Computed values

r2SCAN+SOC gives HfNbCN (I41md) a formation energy of -1.26 eV per atom.

GGA-PBEsol gives Cd2HgBe2S5 (R3m) a formation energy of -0.60 eV per atom.

PET-OMat-S (machine-learned potential) gives MgSbAs (Pna21) a formation energy of -0.19 eV per atom.

RPA@r2SCAN gives TaPt3 (Pm-3m) a formation energy of -0.56 eV per atom.

PET-OMAD-S+D3(BJ) (machine-learned potential) gives ordered In0.5Sc0.25Ga0.25N (R3m) a formation energy of -0.57 eV per atom.

GAM gives V3SnN (Pm-3m) a formation energy of -0.31 eV per atom.

HSE06 predicts that ordered Mg0.25Cd0.25Zn0.5 (I4/mmm) has a formation energy of 0.00 eV per atom.

SG4 gives Pd2Sn3 (P-3m1) a formation energy of -0.42 eV per atom.

AM05 gives MoCoSi (P-62m) a formation energy of -0.52 eV per atom.

r²SCAN predicts that GaB3N3P (R3m) has a formation energy of -0.50 eV per atom.

SevenNet-0 (machine-learned potential) gives WMoRu5Cu (Amm2) a formation energy of -0.04 eV per atom.

r2SCAN+rVV10 gives CaNaSCl (R3m) a formation energy of -2.20 eV per atom.